Computed values

| Compound | Symmetry | Functional | Unit-cell edge length a [Å] | b lattice parameter [Å] | c-axis length [Å] | D$_{calc}$ [g/cm^3] | Mean nearest-neighbour (NN) spacing [Å] | Shortest interatomic contact [Å] |
|---|---|---|---|---|---|---|---|---|
| ordered Zr$_{0.25}$Ti$_{0.75}$O$_2$ | Cmmm | GGA-PBE | 6.625 | 6.684 | 6.094 | 4.465 | 1.975 | 1.948 |